Simulation summary

At the PBEsol level, YScAl3N5 (space group Cm) (remark: doubtful: the cell and its end members may not have kept one structure) shows an enthalpy of mixing ΔH_mix from the I4/m end members YSc4N5 and YAl4N5 of 46.83 meV per atom.
According to PBEsol, YSc3AlN5 (space group Cm) (remark: doubtful: the cell and its end members may not have kept one structure) has an enthalpy of mixing ΔH_mix from the I4/m end members YSc4N5 and YAl4N5 of 58.60 meV per atom.